Computed values

crystal & symmetry & method & result \\
\hline
LaAu2Sn & Fm-3m & r2SCAN meta-GGA & n(Sn 5s) per atom summed over filled states 1.6; mean energy of the filled tin 5s states measured from the Fermi level -7.18 eV; n(Sn 5p) per atom summed over filled states 2.8; mean energy of the filled tin 5p states measured from the Fermi level -2.85 eV \\
TaVMo6 & Cmmm & r2SCAN meta-GGA & n(Ta 5d) per atom summed over filled states 3.9; mean energy of the filled tantalum 5d states measured from the Fermi level -2.51 eV; n(V 3d) per atom summed over filled states 3.8; mean energy of the filled vanadium 3d states measured from the Fermi level -1.79 eV; n(Mo 4d) per atom summed over filled states 5.2; mean energy of the filled molybdenum 4d states measured from the Fermi level -2.61 eV \\
LiTl2VCl5 & Cmc21 & r2SCAN+U+rVV10 & n(Tl 6s) per atom summed over filled states 1.9; Tl 6s-band center vs. VBM (occupied states) -4.27 eV; n(Tl 6p) per atom summed over filled states 0.8; n(V 3d) per atom summed over filled states 3.6; V 3d-band center vs. VBM (occupied states) -1.03 eV; n(Cl 3p) per atom summed over filled states 5.5 \\
Ba3ReO5Cl2 & Cmcm & r2SCAN meta-GGA & n(Ba 5p) per atom summed over filled states 5.9; Ba 5p-band center vs. VBM (occupied states) -13.09 eV; n(Re 5d) per atom summed over filled states 4.1; Re 5d-band center vs. VBM (occupied states) -6.35 eV; n(O 2p) per atom summed over filled states 4.9; O 2p-band center vs. VBM (occupied states) -4.55 eV \\
Y2NiRuGa4 & Amm2 & r2SCAN meta-GGA & n(Y 4d) per atom summed over filled states 2.0; mean energy of the filled yttrium 4d states measured from the Fermi level -2.48 eV; n(Ni 3d) per atom summed over filled states 8.8; mean energy of the filled nickel 3d states measured from the Fermi level -1.90 eV; n(Ru 4d) per atom summed over filled states 7.5; mean energy of the filled ruthenium 4d states measured from the Fermi level -2.05 eV \\
ScNbRh2Bi2 & Pmn21 & r2SCAN meta-GGA & n(Bi 6s) per atom summed over filled states 1.6; Bi 6s-band center vs. VBM (occupied states) -11.62 eV; n(Bi 6p) per atom summed over filled states 3.5; Bi 6p-band center vs. VBM (occupied states) -3.40 eV \\
CaMnOSe & Pnma & r2SCAN meta-GGA & n(Mn 3d) per atom summed over filled states 5.3; Mn 3d-band center vs. VBM (occupied states) -2.14 eV; n(O 2p) per atom summed over filled states 5.3; O 2p-band center vs. VBM (occupied states) -3.67 eV; n(Se 4p) per atom summed over filled states 5.3; Se 4p-band center vs. VBM (occupied states) -2.42 eV \\
La2ZrN2Te2 & I4/mmm & r2SCAN meta-GGA & n(La 5d) per atom summed over filled states 1.6; La 5d-band center vs. VBM (occupied states) -2.77 eV; n(La 4f) per atom summed over filled states 0.2; La 4f-band center vs. VBM (occupied states) -1.75 eV; n(Zr 4d) per atom summed over filled states 2.2; Zr 4d-band center vs. VBM (occupied states) -3.16 eV \\
K2GeO2S & C2/m & r2SCAN meta-GGA & n(K 3p) per atom summed over filled states 6.0; K 3p-band center vs. VBM (occupied states) -12.29 eV; n(Ge 4s) per atom summed over filled states 0.7; Ge 4s-band center vs. VBM (occupied states) -7.32 eV; n(Ge 4p) per atom summed over filled states 1.3; Ge 4p-band center vs. VBM (occupied states) -3.99 eV \\
InGaThBr6 & P-31c & r2SCAN+rVV10 & n(Th 6d) per atom summed over filled states 2.1; n(Th 5f) per atom summed over filled states 0.6; Th 5f-band center vs. VBM (occupied states) -2.13 eV; n(Br 4p) per atom summed over filled states 5.3; Br 4p-band center vs. VBM (occupied states) -2.61 eV \\
CsRbK2OI2 & I4mm & r2SCAN+rVV10 & n(O 2p) per atom summed over filled states 5.4; O 2p-band center vs. VBM (occupied states) -0.28 eV; n(I 5p) per atom summed over filled states 5.7; I 5p-band center vs. VBM (occupied states) -3.30 eV \\
cubic K2TeBr6 & - & r2SCAN+rVV10 & n(K 3p) per atom summed over filled states 6.0; K 3p-band center vs. VBM (occupied states) -13.01 eV; n(Te 5s) per atom summed over filled states 2.0; Te 5s-band center vs. VBM (occupied states) -10.89 eV; n(Te 5p) per atom summed over filled states 2.9; n(Br 4p) per atom summed over filled states 5.4 \\
Cs3YF6 & I4/mmm & r2SCAN meta-GGA & n(Cs 5p) per atom summed over filled states 5.9; Cs 5p-band center vs. VBM (occupied states) -5.20 eV; n(Y 4d) per atom summed over filled states 1.0; Y 4d-band center vs. VBM (occupied states) -1.36 eV; n(F 2p) per atom summed over filled states 5.7; F 2p-band center vs. VBM (occupied states) -0.82 eV \\
C9H7FO2S & P-1 & r2SCAN+rVV10 & n(C 2p) per atom summed over filled states 2.9; C 2p-band center vs. VBM (occupied states) -4.07 eV; n(H 1s) per atom summed over filled states 0.7; H 1s-band center vs. VBM (occupied states) -5.65 eV; n(O 2p) per atom summed over filled states 4.8; O 2p-band center vs. VBM (occupied states) -2.86 eV \\
UNb2O6 & C2/m & r2SCAN+U & n(O 2p) per atom summed over filled states 4.8; O 2p-band center vs. VBM (occupied states) -4.78 eV \\
Pd5Si & Cmcm & r2SCAN meta-GGA & n(Pd 4d) per atom summed over filled states 9.3; mean energy of the filled palladium 4d states measured from the Fermi level -2.87 eV; n(Si 3p) per atom summed over filled states 2.6; mean energy of the filled silicon 3p states measured from the Fermi level -4.91 eV \\
NaCdScF6 & P42nm & r2SCAN meta-GGA & n(Cd 4d) per atom summed over filled states 9.9; Cd 4d-band center vs. VBM (occupied states) -4.36 eV; n(Sc 3d) per atom summed over filled states 1.0; Sc 3d-band center vs. VBM (occupied states) -2.04 eV; n(F 2p) per atom summed over filled states 5.7; F 2p-band center vs. VBM (occupied states) -1.39 eV \\
RbFe(SeO3)(SeO4) & R-3m & r2SCAN+U & n(Rb 4p) per atom summed over filled states 6.0; Rb 4p-band center vs. VBM (occupied states) -7.95 eV; n(Fe 3d) per atom summed over filled states 5.6; Fe 3d-band center vs. VBM (occupied states) -5.60 eV; n(Se 4p) per atom summed over filled states 1.7; Se 4p-band center vs. VBM (occupied states) -4.85 eV \\
YbPdGa & Pnma & r2SCAN meta-GGA & n(Ga 4s) per atom summed over filled states 1.1; mean energy of the filled gallium 4s states measured from the Fermi level -6.58 eV; n(Ga 4p) per atom summed over filled states 2.1; mean energy of the filled gallium 4p states measured from the Fermi level -2.61 eV \\
Rh3Ga & Imm2 & r2SCAN meta-GGA & n(Rh 4d) per atom summed over filled states 8.2; mean energy of the filled rhodium 4d states measured from the Fermi level -2.95 eV; n(Ga 4s) per atom summed over filled states 1.1; mean energy of the filled gallium 4s states measured from the Fermi level -7.68 eV; n(Ga 4p) per atom summed over filled states 2.1; mean energy of the filled gallium 4p states measured from the Fermi level -4.30 eV \\
Ba2AuGaP & P21/m & r2SCAN+rVV10 & n(Ga 4p) per atom summed over filled states 2.6; n(P 3p) per atom summed over filled states 4.6; mean energy of the filled phosphorus 3p states measured from the Fermi level -2.48 eV \\
NiRh6Ir & P4/mmm & r2SCAN meta-GGA & n(Ni 3d) per atom summed over filled states 8.7; mean energy of the filled nickel 3d states measured from the Fermi level -2.07 eV; n(Rh 4d) per atom summed over filled states 8.2; mean energy of the filled rhodium 4d states measured from the Fermi level -3.13 eV; n(Ir 5d) per atom summed over filled states 7.8; mean energy of the filled iridium 5d states measured from the Fermi level -3.74 eV \\
Rb2AgSbCl6 & P21/c & r2SCAN+rVV10 & n(Rb 4p) per atom summed over filled states 6.0; Rb 4p-band center vs. VBM (occupied states) -10.41 eV; n(Ag 4d) per atom summed over filled states 9.9; Ag 4d-band center vs. VBM (occupied states) -2.68 eV; n(Sb 5s) per atom summed over filled states 1.9; Sb 5s-band center vs. VBM (occupied states) -7.95 eV \\
MgNiPdIn & F-43m & r2SCAN meta-GGA & n(Ni 3d) per atom summed over filled states 9.0; mean energy of the filled nickel 3d states measured from the Fermi level -1.47 eV; n(Pd 4d) per atom summed over filled states 9.5; mean energy of the filled palladium 4d states measured from the Fermi level -3.47 eV; n(In 5s) per atom summed over filled states 1.3; mean energy of the filled indium 5s states measured from the Fermi level -6.47 eV \\
NbNi6Ga & P-6m2 & r2SCAN meta-GGA & n(Ga 4p) per atom summed over filled states 2.6; mean energy of the filled gallium 4p states measured from the Fermi level -4.27 eV \\
Zn2GeS4 & I-42m & r2SCAN meta-GGA & n(Zn 3d) per atom summed over filled states 10; Zn 3d-band center vs. VBM (occupied states) -5.99 eV; n(Ge 4s) per atom summed over filled states 1.2; Ge 4s-band center vs. VBM (occupied states) -10.06 eV; n(Ge 4p) per atom summed over filled states 2.2; n(S 3p) per atom summed over filled states 4.9 \\
YScIr2Ga4 & Amm2 & r2SCAN meta-GGA & n(Y 4d) per atom summed over filled states 2.1; mean energy of the filled yttrium 4d states measured from the Fermi level -2.88 eV; n(Sc 3d) per atom summed over filled states 1.7; mean energy of the filled scandium 3d states measured from the Fermi level -2.08 eV; n(Ir 5d) per atom summed over filled states 8.1; mean energy of the filled iridium 5d states measured from the Fermi level -2.73 eV \\
monoclinic MnSb2S4 & - & r2SCAN+rVV10 & n(Mn 3d) per atom summed over filled states 5.3; Mn 3d-band center vs. VBM (occupied states) -2.98 eV; n(Sb 5s) per atom summed over filled states 1.9; Sb 5s-band center vs. VBM (occupied states) -8.74 eV; n(Sb 5p) per atom summed over filled states 2.4; n(S 3p) per atom summed over filled states 4.7 \\
WNi14Ga & P4/mmm & r2SCAN meta-GGA & n(W 5d) per atom summed over filled states 5.0; mean energy of the filled tungsten 5d states measured from the Fermi level -3.79 eV; n(Ni 3d) per atom summed over filled states 8.8; mean energy of the filled nickel 3d states measured from the Fermi level -2.24 eV; n(Ga 4s) per atom summed over filled states 1.3; mean energy of the filled gallium 4s states measured from the Fermi level -8.08 eV \\
C13H23N3O3 & P1 & r2SCAN+rVV10 & n(C 2p) per atom summed over filled states 2.8; C 2p-band center vs. VBM (occupied states) -4.68 eV; n(H 1s) per atom summed over filled states 0.7; H 1s-band center vs. VBM (occupied states) -4.97 eV; n(O 2p) per atom summed over filled states 4.7; O 2p-band center vs. VBM (occupied states) -2.64 eV \\
YbNiB4 & Pbam & r2SCAN meta-GGA & n(B 2p) per atom summed over filled states 2.5; mean energy of the filled boron 2p states measured from the Fermi level -4.59 eV \\
MgTiPt2Bi2 & I-42d & r2SCAN meta-GGA & n(Ti 3d) per atom summed over filled states 2.8; mean energy of the filled titanium 3d states measured from the Fermi level -2.10 eV; n(Pt 5d) per atom summed over filled states 9.1; mean energy of the filled platinum 5d states measured from the Fermi level -3.98 eV; n(Bi 6s) per atom summed over filled states 1.8; mean energy of the filled bismuth 6s states measured from the Fermi level -11.67 eV \\